Q: What does SCAN give for K2PbBiSb (space group Ima2) (remark: doubtful: it includes the strain energy of another functional's geometry)?
A: The energy of mixing from K2PbSb2 and K2PbBi2 in the Ibam structure is 1.155 meV/atom.